Relaxed structures from a DFT study of the step Ru(chd)(CO)3 → Ru(chd)(CO)2* + CO (chd = 1,3-cyclohexadiene) on hydroxylated α-Al2O3(0001), with 15.3 bridging OH per nm²

They can include metastable forms, forms that only their symmetry keeps from distorting, and reference structures, such as a clean host or a free molecule. Many lattices were held, and may come from another functional. Learned potentials proposed many of the starting structures, and made any amorphous part.

A slab (49 Al, 8 C, 29 H, 86 O and 1 Ru atoms), relaxed in r2SCAN+rVV10 with the first 35 atoms held:
173
Lattice="12.5758 0 0 -6.2879 10.891 0 0 0 23" pbc="T T F"
Al 0.001 0 4.75
Al 8.085 1.556 4.75
Al 3.594 3.112 4.75
Al -0.897 4.668 4.75
Al 7.187 6.224 4.75
Al 2.696 7.78 4.75
Al -1.796 9.335 4.75
O 11.002 0.59 4.887
O 1.299 1.069 4.887
O 3.871 1.453 4.887
O 6.511 2.146 4.887
O 9.383 2.625 4.887
O -0.621 3.009 4.887
O 2.019 3.702 4.887
O 4.892 4.181 4.887
O 7.464 4.565 4.887
O -2.472 5.258 4.887
O 0.401 5.737 4.887
O 2.972 6.121 4.887
O 5.612 6.814 4.887
O -4.091 7.293 4.887
O -1.519 7.677 4.887
O 1.121 8.369 4.887
O 3.994 8.848 4.887
O 6.565 9.233 4.887
O -3.37 9.925 4.887
O -0.498 10.404 4.887
O 2.074 10.788 4.887
Al 5.39 1.038 5.752
Al 0.899 2.594 5.752
Al 8.984 4.149 5.752
Al 4.492 5.705 5.752
Al 0.001 7.261 5.752
Al -4.49 8.817 5.752
Al 3.594 10.373 5.752
Al 2.695 0.519 6.03
Al 10.78 2.075 6.029
Al 6.29 3.631 6.029
Al 1.797 5.187 6.029
Al -2.695 6.742 6.028
Al 5.391 8.299 6.029
Al 0.899 9.855 6.028
O 4.276 0.067 7.028
O 6.788 0.558 7.024
O 9.598 0.931 7.027
O -0.215 1.623 7.028
O 2.296 2.119 7.031
O 5.108 2.49 7.029
O 7.87 3.178 7.028
O 10.381 3.67 7.025
O 0.619 4.044 7.031
O 3.377 4.732 7.033
O 5.888 5.224 7.029
O 8.7 5.599 7.026
O -1.115 6.29 7.026
O 1.4 6.782 7.027
O 4.207 7.153 7.029
O 6.97 7.845 7.028
O -3.093 8.338 7.026
O -0.283 8.711 7.027
O 2.478 9.402 7.027
O 4.992 9.893 7.025
O -4.774 10.268 7.026
Al 0.002 0 7.899
Al 8.086 1.554 7.899
Al 3.597 3.109 7.903
Al -0.898 4.666 7.897
Al 7.188 6.221 7.9
Al 2.695 7.781 7.897
Al -1.796 9.335 7.9
Al 5.389 1.036 8.358
Al 0.898 2.596 8.362
Al 8.98 4.147 8.357
Al 4.49 5.705 8.357
Al -0.006 7.265 8.354
Al -4.492 8.815 8.357
Al 3.591 10.374 8.356
O 8.361 0.117 9.211
O 11.188 0.475 9.21
O 1.114 0.964 9.21
O 3.864 1.677 9.203
O 6.702 2.032 9.204
O 9.2 2.517 9.211
O -0.623 3.234 9.207
O 2.211 3.6 9.238
O 4.695 4.08 9.229
O 7.46 4.787 9.207
O -2.291 5.144 9.212
O 0.206 5.633 9.201
O 2.972 6.33 9.223
O 5.799 6.7 9.209
O 8.297 7.185 9.212
O -1.522 7.901 9.209
O 1.308 8.255 9.212
O 3.806 8.739 9.204
O 6.565 9.456 9.207
O -3.186 9.812 9.212
O -0.683 10.297 9.211
Al 2.695 0.513 10.136
Al 10.783 2.07 10.136
Al 6.297 3.624 10.131
Al 1.773 5.192 10.123
Al -2.696 6.74 10.135
Al 5.396 8.296 10.122
Al 0.901 9.85 10.139
Al 12.554 0.018 10.465
Al 8.068 1.573 10.467
Al 3.584 3.117 10.475
Al -0.929 4.685 10.464
Al 7.164 6.238 10.47
Al 2.678 7.796 10.461
Al -1.819 9.353 10.466
O 6.939 0.441 11.35
O 9.607 1.095 11.311
O 5.134 2.634 11.276
O 0.624 4.227 11.299
O 6.027 5.107 11.34
O 8.706 5.762 11.309
O 1.542 6.659 11.327
O 4.223 7.321 11.294
O -2.948 8.221 11.349
O -0.278 8.878 11.317
O 5.141 9.772 11.348
O -4.77 10.437 11.315
H 4.821 0.598 11.388
O -0.427 1.537 11.363
O 2.451 1.997 11.35
H 0.327 2.149 11.41
O 7.662 3.094 11.368
O -2.039 3.55 11.359
H 8.414 3.71 11.403
H 3.978 5.253 11.411
O -1.324 6.208 11.369
H -0.573 6.828 11.387
O 6.76 7.759 11.374
H 7.516 8.371 11.404
O 2.275 9.308 11.379
H 3.024 9.93 11.403
O -2.22 10.874 11.367
O 3.212 4.643 11.479
H 7.31 0.183 12.198
H 9.782 1.345 12.218
H 2.824 1.732 12.196
H 5.351 2.77 12.199
H -1.641 3.267 12.188
H 0.765 4.497 12.211
H 6.35 4.819 12.198
H 8.878 5.994 12.222
H 1.845 6.387 12.2
H 4.409 7.623 12.183
H -2.566 7.943 12.186
H -0.128 9.161 12.219
H 5.537 9.502 12.181
H -4.614 10.706 12.221
H 5.217 6.46 13.539
H 2.879 7.438 13.493
Ru 3.055 4.491 13.85
C 1.581 3.335 13.959
O 0.703 2.623 14.206
C 4.324 3.163 14.185
C 3.182 6.689 14.223
C 4.504 6.15 14.302
O 5.1 2.411 14.608
H 1.177 6.401 15.049
C 2.221 6.104 15.072
H 5.969 5.221 15.562
C 5.103 5.88 15.672
C 2.751 5.029 15.885
H 5.483 6.821 16.091
H 2.02 4.448 16.444
C 4.062 5.253 16.612
H 4.421 4.295 16.998
H 3.887 5.893 17.487

A slab (49 Al, 8 C, 29 H, 86 O and 1 Ru atoms), relaxed in rev-vdW-DF2 with the first 35 atoms held:
173
Lattice="12.5758 0 0 -6.2879 10.891 0 0 0 23" pbc="T T F"
Al 0.001 0 4.75
Al 8.085 1.556 4.75
Al 3.594 3.112 4.75
Al -0.897 4.668 4.75
Al 7.187 6.224 4.75
Al 2.696 7.78 4.75
Al -1.796 9.335 4.75
O 11.002 0.59 4.887
O 1.299 1.069 4.887
O 3.871 1.453 4.887
O 6.511 2.146 4.887
O 9.383 2.625 4.887
O -0.621 3.009 4.887
O 2.019 3.702 4.887
O 4.892 4.181 4.887
O 7.464 4.565 4.887
O -2.472 5.258 4.887
O 0.401 5.737 4.887
O 2.972 6.121 4.887
O 5.612 6.814 4.887
O -4.091 7.293 4.887
O -1.519 7.677 4.887
O 1.121 8.369 4.887
O 3.994 8.848 4.887
O 6.565 9.233 4.887
O -3.37 9.925 4.887
O -0.498 10.404 4.887
O 2.074 10.788 4.887
Al 5.39 1.038 5.752
Al 0.899 2.594 5.752
Al 8.984 4.149 5.752
Al 4.492 5.705 5.752
Al 0.001 7.261 5.752
Al -4.49 8.817 5.752
Al 3.594 10.373 5.752
Al 0.899 9.855 6.05
Al 2.695 0.519 6.052
Al 10.78 2.075 6.051
Al 6.29 3.631 6.051
Al 1.797 5.187 6.051
Al -2.694 6.742 6.05
Al 5.391 8.299 6.051
O 6.788 0.556 7.047
O 9.6 0.933 7.049
O -0.217 1.624 7.05
O 7.868 3.178 7.05
O 10.382 3.668 7.047
O 8.702 5.601 7.048
O -1.117 6.291 7.048
O 1.4 6.779 7.049
O 6.968 7.846 7.05
O -3.093 8.336 7.048
O -0.281 8.712 7.049
O 2.476 9.402 7.048
O 4.992 9.891 7.047
O -4.772 10.269 7.048
O 4.274 0.068 7.051
O 2.297 2.117 7.053
O 5.11 2.492 7.051
O 0.621 4.046 7.052
O 3.375 4.733 7.054
O 5.888 5.222 7.05
O 4.209 7.155 7.051
Al 0.002 0 7.929
Al 8.086 1.553 7.931
Al 3.597 3.109 7.933
Al -0.899 4.666 7.929
Al 7.189 6.221 7.93
Al 2.695 7.781 7.927
Al -1.796 9.335 7.931
Al 5.389 1.036 8.391
Al 0.898 2.596 8.395
Al 8.98 4.147 8.39
Al 4.491 5.704 8.389
Al -0.006 7.265 8.386
Al -4.493 8.815 8.389
Al 3.591 10.374 8.388
O 3.864 1.676 9.247
O 6.701 2.034 9.248
O 0.207 5.633 9.244
O 3.808 8.739 9.247
O 8.36 0.116 9.255
O 11.187 0.477 9.254
O 1.116 0.963 9.254
O 9.202 2.517 9.256
O -0.625 3.233 9.25
O 2.211 3.602 9.28
O 4.698 4.081 9.274
O 7.459 4.786 9.251
O -2.291 5.146 9.257
O 2.971 6.329 9.266
O 5.799 6.701 9.251
O 8.3 7.185 9.256
O -1.523 7.899 9.254
O 1.307 8.256 9.256
O 6.564 9.455 9.25
O -3.187 9.813 9.256
O -0.681 10.296 9.256
Al 2.696 0.513 10.189
Al 10.784 2.071 10.19
Al 6.297 3.624 10.184
Al 1.774 5.192 10.176
Al -2.694 6.74 10.188
Al 5.396 8.296 10.174
Al 0.902 9.849 10.193
Al 12.553 0.019 10.526
Al 8.067 1.574 10.529
Al 3.582 3.117 10.533
Al -0.928 4.686 10.526
Al 7.164 6.239 10.528
Al 2.678 7.796 10.52
Al -1.82 9.354 10.527
O 5.135 2.619 11.344
O 6.927 0.441 11.419
O 9.61 1.079 11.378
O -0.419 1.545 11.431
O 2.435 2 11.415
O 7.668 3.103 11.439
O -2.051 3.552 11.43
O 0.631 4.209 11.358
O 6.015 5.108 11.409
O 8.709 5.745 11.376
O -1.317 6.216 11.44
O 1.531 6.659 11.395
O 4.228 7.303 11.356
O 6.767 7.766 11.443
O -2.96 8.222 11.419
O -0.275 8.862 11.385
O 5.128 9.773 11.418
O -4.768 10.42 11.381
O -2.215 10.881 11.438
H 4.835 0.615 11.458
H 0.346 2.165 11.466
H 8.431 3.726 11.47
H 3.999 5.264 11.486
H -0.555 6.842 11.458
H 7.533 8.386 11.472
O 2.281 9.315 11.451
H 3.041 9.943 11.473
O 3.222 4.648 11.557
H 7.311 0.177 12.272
H 9.784 1.343 12.293
H 2.815 1.732 12.269
H 5.332 2.796 12.276
H -1.642 3.261 12.263
H 0.79 4.461 12.284
H 6.366 4.81 12.265
H 8.88 5.995 12.295
H 1.847 6.38 12.273
H 4.415 7.614 12.252
H -2.563 7.935 12.258
H -0.126 9.159 12.294
H 5.538 9.494 12.254
H -4.609 10.698 12.295
H 5.23 6.462 13.633
H 2.881 7.462 13.598
Ru 3.054 4.501 13.94
C 1.566 3.351 14.066
O 0.679 2.647 14.349
C 4.321 3.157 14.287
C 3.186 6.7 14.325
C 4.511 6.155 14.404
O 5.086 2.399 14.741
C 2.224 6.108 15.179
H 1.172 6.406 15.161
H 5.992 5.228 15.664
C 5.115 5.886 15.775
C 2.759 5.029 15.989
H 5.493 6.837 16.198
H 2.025 4.437 16.55
C 4.074 5.251 16.717
H 4.439 4.286 17.105
H 3.897 5.893 17.601

A slab (49 Al, 8 C, 29 H, 86 O and 1 Ru atoms), relaxed in PBEsol with the first 35 atoms held:
173
Lattice="12.5758 0 0 -6.2879 10.891 0 0 0 23" pbc="T T F"
Al 0.001 0 4.75
Al 8.085 1.556 4.75
Al 3.594 3.112 4.75
Al -0.897 4.668 4.75
Al 7.187 6.224 4.75
Al 2.696 7.78 4.75
Al -1.796 9.335 4.75
O 11.002 0.59 4.887
O 1.299 1.069 4.887
O 3.871 1.453 4.887
O 6.511 2.146 4.887
O 9.383 2.625 4.887
O -0.621 3.009 4.887
O 2.019 3.702 4.887
O 4.892 4.181 4.887
O 7.464 4.565 4.887
O -2.472 5.258 4.887
O 0.401 5.737 4.887
O 2.972 6.121 4.887
O 5.612 6.814 4.887
O -4.091 7.293 4.887
O -1.519 7.677 4.887
O 1.121 8.369 4.887
O 3.994 8.848 4.887
O 6.565 9.233 4.887
O -3.37 9.925 4.887
O -0.498 10.404 4.887
O 2.074 10.788 4.887
Al 5.39 1.038 5.752
Al 0.899 2.594 5.752
Al 8.984 4.149 5.752
Al 4.492 5.705 5.752
Al 0.001 7.261 5.752
Al -4.49 8.817 5.752
Al 3.594 10.373 5.752
Al 2.695 0.519 6.044
Al 10.78 2.075 6.043
Al 6.29 3.631 6.043
Al 1.797 5.187 6.044
Al -2.694 6.742 6.042
Al 5.391 8.299 6.043
Al 0.899 9.855 6.042
O 4.274 0.069 7.041
O 6.787 0.556 7.037
O 9.6 0.932 7.038
O -0.216 1.625 7.04
O 2.296 2.117 7.044
O 5.111 2.491 7.042
O 7.868 3.179 7.04
O 10.38 3.668 7.037
O 0.622 4.045 7.044
O 3.376 4.734 7.045
O 5.887 5.222 7.041
O 8.702 5.599 7.039
O -1.116 6.291 7.039
O 1.399 6.779 7.04
O 4.209 7.153 7.042
O 6.969 7.846 7.04
O -3.094 8.336 7.038
O -0.28 8.711 7.039
O 2.477 9.403 7.039
O 4.991 9.891 7.037
O -4.771 10.268 7.038
Al 0.002 0 7.914
Al 8.086 1.553 7.916
Al 3.598 3.11 7.918
Al -0.899 4.666 7.916
Al 7.189 6.221 7.916
Al 2.695 7.78 7.914
Al -1.795 9.335 7.916
Al 5.389 1.036 8.375
Al 0.898 2.597 8.379
Al 8.979 4.147 8.375
Al 4.491 5.704 8.374
Al -0.006 7.264 8.372
Al -4.492 8.815 8.372
Al 3.59 10.373 8.373
O 8.36 0.118 9.233
O 11.188 0.475 9.233
O 1.115 0.964 9.234
O 3.864 1.677 9.227
O 6.699 2.032 9.232
O 9.199 2.516 9.235
O -0.624 3.235 9.229
O 7.459 4.787 9.231
O -2.29 5.143 9.238
O 0.205 5.632 9.227
O 2.972 6.329 9.248
O 5.801 6.7 9.233
O 8.298 7.184 9.235
O -1.522 7.901 9.232
O 1.308 8.254 9.238
O 3.806 8.738 9.228
O 6.565 9.457 9.228
O -3.186 9.811 9.235
O -0.682 10.296 9.234
O 2.215 3.603 9.261
O 4.696 4.081 9.257
Al 5.397 8.297 10.148
Al 2.696 0.511 10.164
Al 10.783 2.071 10.161
Al 6.297 3.623 10.163
Al 1.772 5.194 10.151
Al -2.695 6.74 10.16
Al 0.901 9.849 10.165
Al 12.552 0.019 10.499
Al 8.066 1.575 10.503
Al 3.581 3.115 10.507
Al -0.928 4.686 10.506
Al 7.165 6.24 10.502
Al 2.678 7.796 10.498
Al -1.82 9.354 10.5
O 9.61 1.078 11.347
O 5.131 2.62 11.325
O 0.635 4.207 11.326
O 8.709 5.744 11.345
O 4.23 7.304 11.327
O -4.768 10.418 11.349
O 6.936 0.434 11.394
H 4.833 0.622 11.42
O -0.42 1.548 11.401
O 2.437 1.995 11.388
H 0.349 2.168 11.418
O 7.668 3.106 11.407
O -2.043 3.545 11.405
H 8.433 3.732 11.426
O 6.022 5.105 11.386
O -1.319 6.22 11.41
O 1.538 6.654 11.37
H -0.554 6.845 11.417
O 6.768 7.769 11.413
O -2.953 8.216 11.393
H 7.537 8.39 11.43
O -0.276 8.862 11.354
O 2.281 9.317 11.42
O 5.136 9.768 11.39
H 3.044 9.947 11.431
O -2.217 10.883 11.406
O 3.225 4.644 11.54
H 4.007 5.259 11.461
H 7.366 0.14 12.215
H 2.843 1.72 12.229
H -1.595 3.225 12.208
H 6.411 4.782 12.217
H 1.878 6.35 12.233
H 4.419 7.617 12.224
H -2.51 7.898 12.199
H 5.585 9.458 12.196
H 9.785 1.369 12.254
H 5.287 2.848 12.256
H 0.834 4.428 12.255
H 8.884 6.021 12.255
H -0.129 9.192 12.253
H -4.606 10.718 12.256
H 2.869 7.441 13.513
H 5.217 6.44 13.57
Ru 3.048 4.507 13.884
C 1.574 3.367 14.03
O 0.693 2.668 14.339
C 4.296 3.175 14.27
C 4.497 6.147 14.348
C 3.172 6.684 14.25
O 5.042 2.425 14.765
C 2.209 6.095 15.105
H 1.154 6.387 15.081
H 5.976 5.25 15.624
C 5.09 5.899 15.721
C 2.75 5.03 15.925
H 5.457 6.858 16.137
H 2.016 4.433 16.483
C 4.054 5.263 16.656
H 4.423 4.299 17.047
H 3.868 5.902 17.542
